Calculations on GeO4W in P2_13, No. 198 with r²SCAN+rVV10 yield an enthalpy of formation of -1.9 eV/atom.

Calculations on CuLiSi in P-62m, No. 189 with DFT (PBEsol) (remark: doubtful: it includes the strain energy of another functional's geometry) yield an enthalpy of formation of -0.1 eV/atom.

With rev-vdW-DF2, we obtain for BiFeO2S in Pmm2, No. 25 an enthalpy of formation of -0.8 eV/atom.

With RPBE, we obtain for HfO4V in P-4m2, No. 115 an enthalpy of formation of -2.6 eV/atom.